## Au3Ge2 in P-1, No. 2
r²SCAN results
minimum gold–germanium bond distance d_min: 2.55 angstrom

## Ac2MgIrO6 in P2_1/c, No. 14
r²SCAN results
magnetization: 0.090 T
degree of spin polarisation at the Fermi energy: -100 %

## CaMg11Pd in C2/m
r²SCAN results
ε2 at 0.5 eV excluding the intraband (Drude) term: 131
ε2 at 0.75 eV excluding the intraband (Drude) term: 63
ε2 at 1 eV excluding the intraband (Drude) term: 38
ε2 at 1.25 eV excluding the intraband (Drude) term: 27
ε2 at 1.5 eV excluding the intraband (Drude) term: 21
ε2 at 2 eV excluding the intraband (Drude) term: 13

## Y4SbSe3 in I4/mmm, No. 139
r2SCAN+rVV10 results
formation energy per atom: -1.87 eV per atom

## Zr3Ti2Al4 in C2/m, No. 12
r²SCAN results
ωp: 1.71 eV
RMS Fermi velocity: 2.07 ×10⁵ m/s
ρ·λ: 37.2 ×10⁻¹⁶ Ω m²
minimum plasma frequency: 1.31 eV
maximum plasma energy ħω_p: 1.88 eV
resistivity–mean free path product along the best axis: 29.5 ×10⁻¹⁶ Ω m²

## Ti3NiIr2Zn2Al in Amm2, No. 38
r²SCAN results
formation energy per atom: -0.67 eV per atom

## C20H12N2O8 in P-1, No. 2
r2SCAN+rVV10 results
minimum hydrogen–oxygen bond distance d_min: 1.03 angstrom
minimum hydrogen–nitrogen bond distance d_min: 1.06 angstrom
minimum carbon–hydrogen bond distance d_min: 1.08 angstrom
smallest carbon–carbon separation d_min: 1.21 angstrom
minimum carbon–oxygen bond distance d_min: 1.22 angstrom

## Cs2TlBr5 in Pnma
HSE results
computed energy gap: 2.06 eV

## Ca3In2P4 in C2/c
r²SCAN results
average volume per atom: 25.1 Å3/atom

## KTl3Co2Cl8 in P-3m1, No. 164
HSE results
computed smallest direct band-gap energy Eg,dir: 4.55 eV
bandgap calculated with spin–orbit coupling (SOC): 4.38 eV

## sodalite-type Sr4Al6O12S
r2SCAN shifted to the HSE06 gap results
threshold energy for direct absorption of 10 per micrometer: 5.76 eV
α_dir(589 nm): 0.00 per μm
theoretical maximum power conversion efficiency of a 0.5 μm thick solar cell from direct absorption: 0.0 %

## ε-Cu3Sb in Pmmn
r²SCAN results
Cu 3d contribution to N(EF) in states per eV per Cu atom: 0.076
Sb 5s contribution to N(EF) in states per eV per Sb atom: 0.082
Sb 5p contribution to N(EF) in states per eV per Sb atom: 0.32